Computed values

[r2SCAN+rVV10] aminated m-HfO2(001) (3.8 μ-NH2 and 3.8 μ-OH per nm²), reaction MoCl5 → MoCl4* + Cl*, in-plane cell area 1.06 nm² (remark: an unconfirmed saddle; the saddle may be that of another motion; the slab has a lower form): qB(reacting Hf, TS) from Bader charge analysis = 2.66 e, qB(reacting O, TS) from Bader charge analysis = -1.18 e, qB(reacting Mo, TS) from Bader charge analysis = 2.25 e, qB(reacting Cl, TS) from Bader charge analysis = -0.70 e